1. tetragonal Ti3Pd4 (I4/mmm), (1 0 1) surface, 9.6 Å film: rev-vdW-DF2 WF 4.05 eV
2. cubic CoNiZnGe (F-43m), (1 1 0) surface, 6.0 Å film: r2SCAN+rVV10 WF 4.90 eV
3. KRbMnF5 (Pmmm): rSCAN (remark: doubtful: it includes the strain energy of another functional's geometry) formation enthalpy -2.98 eV per atom
4. triclinic TiAlBrCl5 (P1): MACE-MPA-0 (machine-learned potential) volume per atom 23.5 Å3/atom
5. monoclinic Cd6SSe4Te (C2), (1 0 0) surface, 6.5 Å film: PBEsol surface energy γ 0.36 J m⁻²
6. orthorhombic Pt5NiGe3 (Amm2), (0 1 0) surface, 5.8 Å film: r2SCAN avg. NN distance r_NN 2.471 Å, film thickness t from the outermost nuclear positions 3.742 Å, minimum atomic pair distance r_min 2.466 Å
7. KIBr2 (R-3m), neutral Br vacancy, 28-atom cell: PBEsol cell spin magnetic moment 1 Bohr magnetons, maximum spin magnetic moment on a single atom 0.432 Bohr magnetons
8. VCo2NiSi5 (Imm2): PBEsol formation enthalpy -0.53 eV per atom
9. AuSnInSe3 (Cmcm): HISS+SOC theoretical E_g (direct) 1.219 eV, hole effective mass m_h* harmonically averaged over directions 0.354 m_0
10. orthorhombic RbBaBr3 (Pmmn): MACE-MPA-0 (machine-learned potential) lowest optical phonon frequency at Γ (imaginary shown as negative) -25.13 cm-1
11. trigonal B3N2As (P3m1), neutral B vacancy (V_B) (site 3 of 6), 48-atom cell: AM05 average DOS within approximately ±0.4 eV of the Fermi level 0.056 states/eV per atom
12. monoclinic Co3In2O8 (C2/m), (1 1 0) surface, 4.9 Å film: PBEsol theoretical bandgap energy 0.00 eV
13. orthorhombic Y2PtSi (Amm2), neutral Si vacancy (V_Si), 24-atom cell: AM05 average DOS within approximately ±0.4 eV of the Fermi level 0.614 states/eV per atom
14. ZrTi3Nb3, thin film exposing the (001) face, about 15 Å thick (on the ordered crystal's own axes): HSE12s average DOS within approximately ±0.2 eV of the Fermi level 1.109 states/eV per atom
15. 6R-TaSe2 (R3m), Sr substituting for Ta (site 1 of 2), 1 in 8: r2SCAN+D3(BJ) average DOS within approximately ±0.4 eV of the Fermi level 0.438 states/eV per atom
16. trigonal Hf3Zr3NiBi2 (P31m): PBEsol average DOS within approximately ±0.4 eV of the Fermi level 0.736 states/eV per atom
17. orthorhombic Fr3KBr4 (Cmmm): LDA average electron effective mass 0.34 m_0
18. Ni6Zn2Ge, (10-10) film, about 12 Å thick (on the ordered crystal's own axes), with Pt for the outermost Ni: HSE06 WF 4.95 eV
19. hexagonal Ir3Co (P-6m2), (11-20) surface, 8.1 Å film: optB88-vdW (remark: doubtful: it includes the strain energy of another functional's geometry) surface energy γ 3.44 J m⁻²
20. orthorhombic GaInSe3 (Cmc2_1): rev-vdW-DF2 volume per atom 26.0 Å3/atom
21. trigonal Hf2TiC3 (P-3m1), B substituting for C (B_C) (site 3 of 4), 1 in 24: MS-PBEl (remark: doubtful: it includes the strain energy of another functional's geometry) energy of substitution 1.39 eV
22. Cd3HgZn4Te8 (R3m), Ga substituting for Zn (site 2 of 4), 1 in 12: r2SCAN (remark: doubtful: the moment doesn't fit the electron count, so bands are partly filled on this k-mesh) cell spin magnetic moment 0.875 Bohr magnetons, maximum spin magnetic moment on a single atom 0.187 Bohr magnetons
23. tetragonal InGa4P3As2 (I-4m2), Se substituting for As (Se_As), 1 in 6: r2SCAN+rVV10 energy of substitution 0.60 eV
24. monoclinic Pb4SnSTe4 (Cm): LDA (remark: doubtful) hole effective mass m_h* harmonically averaged over directions 0.077 m_0
25. orthorhombic ordered Mg0.5Cd0.5Te (Pmn2_1), neutral antisite Mg on the Cd sublattice (Mg_Cd), 32-atom cell, from the pure elements: LDA (remark: doubtful: it includes the strain energy of another functional's geometry) formation energy -0.90 eV
26. tetragonal MgMnSn (P4/nmm), Ca substituting for Mg (Ca_Mg), 1 in 8: r2SCAN cell parameter a 4.343 Å, c 6.942 Å, mean distance between the dopant and its 9 nearest neighbours 3.199 Å, relative change in mean atomic volume 2.901 %
27. MgPt2Al (I4/mmm), (100) surface, 10.2 Å film: r2SCAN+rVV10 (remark: doubtful: it includes the strain energy of another functional's geometry) surface energy γ 1.79 J m⁻²
28. α-Fe, W at a substitutional site (W_Fe), 1 in 32: LDA average DOS within approximately ±0.4 eV of the Fermi level 0.983 states/eV per atom, spin polarization ratio near the Fermi energy 25.24 %, cell spin magnetic moment 66.53 Bohr magnetons, maximum spin magnetic moment on a single atom 2.374 Bohr magnetons
29. Pt2Se3Te (Pm), sheet, 2 layers: LDA (remark: doubtful) electron affinity χ 4.55 eV
30. AuSbS2 (P-1), (001) surface, 11.9 Å film: r2SCAN VBM depth below vacuum 5.78 eV
31. tetragonal MgBeSi2P4 (I-4): r2SCAN-L average electron effective mass 0.40 m_0
32. monoclinic Pd6Au2Ag (C2/m): PBEsol average DOS within approximately ±0.4 eV of the Fermi level 1.253 states/eV per atom